Within RPBE, the (001) surface plane of Ni4CdGa3Bi (space group P4/nmm) (slab: large) (remark: relaxed again to a volume 9% larger than its try's) is found to have a RPBE ΔE_ads(*H) of 0.53 eV.
Within r2SCANh, ordered Na0.5Li0.5Sr4SiS4 (space group C2) is found to have a calculated Eg (direct) of 2.20 eV, a calculated band gap with SOC of 1.69 eV, a D_calc of 3.25 g/cm3 and a formation energy with respect to competing phases of 44 meV per atom.
Within r2SCAN, VWC2 (space group P6_3/mmc) is found to have a G of 213 GPa and a modulus of elasticity of 529 GPa.
Within r2SCAN, OsBeSi (space group Fdd2) is found to have a G of 169 GPa and a modulus of elasticity of 416 GPa.
Within DD-RSH-CAM with r2SCAN's spin-orbit coupling, Cs3Bi7O9Te3 (space group P6_3) is found to have a calculated band gap of 2.23 eV.
Within G0W0@r2SCAN, Ca6(BrO)2(O2)5 (space group P-1) is found to have a calculated Eg^G₀W₀ of 4.45 eV.
Na2Si6O13 (space group P2_1) was studied in HSE06, where its calculated band gap equals 6.73 eV.
Within r2SCAN+rVV10, Ag2HgGeTe3S (space group Cm) is found to have a cell volume per atom of 29.0 Å^3/atom.
NaSr6O6F (space group R-3) was studied in r2SCAN, where its B0 equals 80 GPa.
NaFeO3 (space group Imma) was studied in r2SCAN+U, where its net magnetization equals 0.89 μ_B/atom.
Within HSE06, Rb2SrO2 (space group R-3m) is found to have a cell volume per atom of 26.7 Å^3/atom.
Within r2SCAN, Rb2Cr4O13 (space group P2_1/c) is found to have a calculated band gap of 2.12 eV.
BaCaZn (space group P4/nmm) was studied in r2SCAN, where its B0 equals 19 GPa.
Within r2SCAN+rVV10, PtV5F24 (space group P-1) (remark: the magnetic order is undecided) is found to have a net magnetization of 0.03 μ_B/atom.
Within r2SCAN, MgWO4·H2O (space group P-1) is found to have a net magnetization of 0.00 μ_B/atom.
Within r2SCAN, RhTc2O6 (space group P-31m) is found to have a B0 of 251 GPa.
Sc2Fe (space group P-1) was studied in r2SCAN, where its B0 equals 69 GPa.
Sc3RuBr4 (space group Pnma) was studied in r2SCAN, where its D_calc equals 4.30 g/cm3, its formation energy with respect to competing phases equals 39 meV per atom, its cohesive energy equals 4.44 eV per atom and its DOS at the Fermi level equals 0.23 per eV per atom.
Ag11V12O36 (space group C2) was studied in r2SCAN+U, where its E_form equals -1.74 eV per atom.
Within r2SCAN, Ba2Pt2Al (space group Fdd2) is found to have an E_form of -0.85 eV per atom.
CsBa4Ge3 (space group I4/mcm) was studied in r2SCAN+rVV10, where its cell volume per atom equals 38.5 Å^3/atom.
Within HSE06+D3, GaSi3Se (space group R3m) is found to have a cell volume per atom of 21.2 Å^3/atom.
The (11-20) surface of MgSi4C4O (space group R3m) was studied in r2SCAN+rVV10, where its surface energy equals 3.05 J/m^2.
SrPdSnSe2S2 (space group P4/nbm) was studied in an optimally tuned hybrid (PBE-based, with a spin-orbit correction), where its excess of the minimum direct energy gap over Eg as predicted by the optimally tuned hybrid equals 0.02 eV.
Within r2SCAN, HfTcRhIn (space group F-43m) is found to have a D_calc of 12.19 g/cm3, a formation energy with respect to competing phases of 129 meV per atom, a cohesive energy of 5.61 eV per atom and a DOS at the Fermi level of 1.25 per eV per atom.
ZnSc5GaAl4O16 (space group P2/m) was studied in r2SCAN, where its cell volume per atom equals 10.6 Å^3/atom.
KBiO3 (space group Pn-3) was studied in HSE06, where its cell volume per atom equals 16.7 Å^3/atom.
tetragonal YC2 (compare: mixture) was studied in PBEsol against the same mixture relaxed again, where its ΔE vs. competing-phase mixture (PBEsol) equals 72 meV per atom.
The (310) surface of La2O2(SeO4) (space group C2/c) (against: GaN) was studied in r2SCAN, where its ionization potential (semilocal DFT) equals 6.86 eV and its semilocal electron affinity χ = E_vac − EC equals 2.51 eV.
Within r2SCAN+rVV10, Cu2HgSnTe4 (space group P2_1/m) (no spin) is found to have a calculated band gap of 0.00 eV.
MgRh2Ga (space group P4/mmm) was studied in r2SCAN, where its E_form equals -0.71 eV per atom.
ScFeRh2 (space group Fm-3m) was studied in r2SCAN, where its cell volume per atom equals 14.8 Å^3/atom.